Cu3Ni4NbO12 in Cm | r2SCAN+U | theoretical band gap in the semiconducting spin channel 1.12 eV
K5WO6 in C2/m | DFT-r2SCAN | theoretical band gap in the semiconducting spin channel 4.17 eV
Gd<sub>2</sub>ZnFeO<sub>6</sub> in R-3, No. 148 | r2SCAN+U | theoretical band gap in the semiconducting spin channel 2.81 eV
EuGdAgTe<sub>3</sub> in P2<sub>1</sub>/m, No. 11 | r2SCAN+rVV10 | theoretical band gap in the semiconducting spin channel 1.06 eV
Cs<sub>3</sub>AgMg<sub>2</sub>Br<sub>9</sub> in P-3m1, No. 164 | r2SCAN+rVV10 | theoretical band gap in the semiconducting spin channel 3.29 eV
NaTl<sub>3</sub>Mn<sub>2</sub>Br<sub>9</sub> in P-3m1, No. 164 | r2SCAN+U+rVV10 | theoretical band gap in the semiconducting spin channel 3.65 eV
Ag<sub>4</sub>Cu<sub>3</sub>F<sub>10</sub> in I4/mmm, No. 139 | DFT-r2SCAN | theoretical band gap in the semiconducting spin channel 1.06 eV
Mn4O7F in P1 | r2SCAN+U | theoretical band gap in the semiconducting spin channel 2.81 eV
Y<sub>6</sub>VO<sub>12</sub> in R-3, No. 148 | DFT-r2SCAN | theoretical band gap in the semiconducting spin channel 2.41 eV
Ni4Pt2O9 in P-3c1 | r2SCAN+U | theoretical band gap in the semiconducting spin channel 2.46 eV
Na<sub>3</sub>Li<sub>2</sub>AlF<sub>9</sub> in P-3m1, No. 164 | DFT-r2SCAN | theoretical band gap in the semiconducting spin channel 7.97 eV
Cu$_{3}$Li$_{4}$RbCl$_{12}$ in No. 204 | DFT-r2SCAN | theoretical band gap in the semiconducting spin channel 1.42 eV
Cu<sub>2</sub>PaF<sub>8</sub> in I-42m, No. 121 | DFT-r2SCAN | theoretical band gap in the semiconducting spin channel 1.84 eV
Cu2P3O9 in Cmcm | DFT-r2SCAN | theoretical band gap in the semiconducting spin channel 3.17 eV
Ag<sub>3</sub>PdCl<sub>8</sub> in R-3m, No. 166 | r2SCAN+rVV10 | theoretical band gap in the semiconducting spin channel 0.17 eV
Cs<sub>2</sub>Au<sub>2</sub>VTe<sub>4</sub> in C222, No. 21 | r2SCAN+rVV10 | theoretical band gap in the semiconducting spin channel 1.28 eV
Co<sub>3</sub>FeS<sub>4</sub> in P-43m, No. 215 | DFT-r2SCAN | theoretical band gap in the semiconducting spin channel 1.06 eV
LaHgTc<sub>2</sub>O<sub>8</sub> in P-3m1, No. 164 | r2SCAN+rVV10 | theoretical band gap in the semiconducting spin channel 2.08 eV
RbCr<sub>2</sub>F<sub>12</sub> in P1, No. 1 | r2SCAN+U+rVV10 | theoretical band gap in the semiconducting spin channel 2.69 eV
KCuRu<sub>2</sub>O<sub>8</sub> in R-3, No. 148 | DFT-r2SCAN | theoretical band gap in the semiconducting spin channel 1.59 eV
CrTi2Te4 in C2/m | DFT-r2SCAN | theoretical band gap in the semiconducting spin channel 0.41 eV
CaRhAsO6 in P-31c | DFT-r2SCAN | theoretical band gap in the semiconducting spin channel 3.14 eV
Ca6P2N in P21/c | r2SCAN+rVV10 | theoretical band gap in the semiconducting spin channel 0.63 eV
K<sub>3</sub>Cr<sub>3</sub>TaSe<sub>8</sub> in R-3m, No. 166 | r2SCAN+rVV10 | theoretical band gap in the semiconducting spin channel 1.38 eV
Co<sub>3</sub>GeN in Cmcm, No. 63 | DFT-r2SCAN | theoretical band gap in the semiconducting spin channel 0.34 eV
Mn<sub>2</sub>Rh<sub>2</sub>O<sub>7</sub> in Fd-3m, No. 227 | r2SCAN+U | theoretical band gap in the semiconducting spin channel 2.66 eV
Sr2FeZrO6 in P4/mmm | r2SCAN+U | theoretical band gap in the semiconducting spin channel 1.42 eV
Cs<sub>2</sub>Li<sub>2</sub>SrF<sub>7</sub> in C2/m, No. 12 | DFT-r2SCAN | theoretical band gap in the semiconducting spin channel 7.64 eV
Ag<sub>7</sub>V<sub>16</sub>O<sub>40</sub> in Cm, No. 8 | r2SCAN+U | theoretical band gap in the semiconducting spin channel 2.03 eV
Ni<sub>3</sub>(P<sub>2</sub>O<sub>7</sub>)<sub>2</sub> in P2<sub>1</sub>/c, No. 14 | r2SCAN+U | theoretical band gap in the semiconducting spin channel 3.03 eV
LiPr2RhO6 in P21/c | DFT-r2SCAN (remark: 4f levels left out) | theoretical band gap in the semiconducting spin channel 3.06 eV
AmMgH4 in Cmc21 | DFT-r2SCAN | theoretical band gap in the semiconducting spin channel 2.84 eV